According to RPBE//rev-vdW-DF2, c-[C(CC)CCC(CH$_{2}$)CHCH]* + O* → c-[C(CC)CCC(CH)CHCH]* + OH* on Ru(10$\bar{1}$5) has an activation energy relative to the separately adsorbed reactants of 2.32 eV.

At the r²SCAN+rVV10 level, atomic F adsorbed on Si0.5Ge0.5(100)-(2×1), with one H on each dimer atom (coverage 0.82 per nm²) (remark: one random arrangement of the alloy; a bond of the surface opens) shows a distortion energy of the surface on adsorption of 2.16 eV, an interaction energy of adsorbate and substrate frozen in their adsorbed geometries of -6.08 eV, a nonlocal vdW term of the adsorption energy of -0.06 eV, a ΔZPVE upon adsorption of 0.06 eV and a highest harmonic wavenumber of the adsorbate of 817 cm⁻¹.

According to ωB97X-D3(BJ), gaseous [(Al(NMe2)3)2]⁺ (doublet, rearranged, cation of: tris(dimethylamido)aluminium dimer) has a Hirshfeld q$_{min}$(Al) of 0.50 e, a most positive Al net atomic charge by Hirshfeld partitioning of 0.52 e, a min. Hirshfeld spin on one Al atom of 0.00 and a maximum Hirshfeld spin population on a single Al atom of 0.03.

At the r²SCAN+rVV10//rev-vdW-DF2 level, WOF_ads → WF_ads + O_ads on silicon-terminated tetragonal WSi$_{2}$(112) (remark: this method puts whole depositions too far uphill; the surface itself rearranges) shows a reaction energy relative to isolated adsorbed species, without coadsorbate interactions of 0.02 eV.

According to optB88-vdW//r²SCAN+rVV10, the reaction MoO2Cl2 → MoO2Cl* + Cl* at a full inhibitor layer of butylphosphonic acid (bound by BuPO3H2 → PC4H10O3* + ½ H2; 5.4 per nm²), less one molecule per cell, on clean (110) surface of tungsten (1.48 nm² cell) (remark: not checked against measurements; the inhibitors move aside, over an unknown barrier; the reference layer relaxed to a lower form; the top may be a constrained point on the way into the layer) has a ΔE‡ relative to the separated reactants of -0.54 eV.

At the transition-state theory on HSE06-D3(BJ)//r²SCAN+rVV10 level, the reaction Si2H6(g) → Si2H5* + H* (dissociative adsorption) at the two atoms of one dimer (bare Si and bare Si) on clean Si(001)-2×1, with one As atom just under the site (2.36 nm² cell) (remark: r2SCAN+rVV10 missed its lab check on barriers; a lower path may exist; its electronic state is in doubt) shows a base-10 logarithm of the rate constant (s⁻¹) at 800 °C, with the adsorbed state as the initial state of 10.1 and a base-10 logarithm of the rate constant (s⁻¹) at 1000 °C, with the adsorbed state as the initial state of 10.4.

At the HSE06 level, oxygen interstitial in low-density a-InGaZnO$_{4}$ with a density of 5.24 g cm⁻³ (at a site where it rests at charge 0 as a peroxide ion, with O bonded to In at 2.14 Å, In at 2.15 Å, and O bonded to Zn at 2.04 Å, In at 2.28 Å, Fermi level at the conduction band minimum, against ½O2) (remark: a learned potential made the glass; not checked against measurements, and a related check on crystals missed; one site in one model) shows a charged-state formation energy (q = 0) of 0.97 eV.

According to HSE06-D3(BJ)//r²SCAN+rVV10, the reaction N-[C3H7Cl2Si]* + MoO2Cl2 → N-MoOCl2(O[C3H7Cl2Si])* at a full inhibitor layer of trichloro(propyl)silane (bound by Si(nPr)Cl3 + H* → SiC3H7Cl2* + HCl; 2.6 per nm²) on amorphous Si3N4 with 4.3 NH2 and 4.3 NH per nm² (1.16 nm² cell) (remark: not checked against measurements; its edge-sharing tetrahedra may be unusually reactive; one patch of a glass that a learned potential made; the slab has a lower form; the top may be a constrained point on the way into the layer) has a ΔE‡ relative to the separated reactants of 1.76 eV and an activation energy E$_{a}$ referenced to the adsorbed state of 2.42 eV.